Calculated properties

| Compound | Symmetry | Case | Theory | Remark | ¹⁹⁷Au Fermi contact term a_iso [MHz] | Axial hyperfine constant b of the ¹⁹⁷Au nucleus (where A∥ = a + 2b) [MHz] |
|---|---|---|---|---|---|---|
| diamond cubic Si | Fd-3m | Au on Si's site next to S on Si's site, charge 0, spin 1/2, about Cs symmetry, nucleus: Au with 3 Si at 2.35 to 2.38 Å and 1 S at 2.77 Å, part of the defect and with the most spin | HSE06 | transition-metal guests' couplings missed their lab check; the orbital term is left out, and may be large | -45.0 | 20.7 |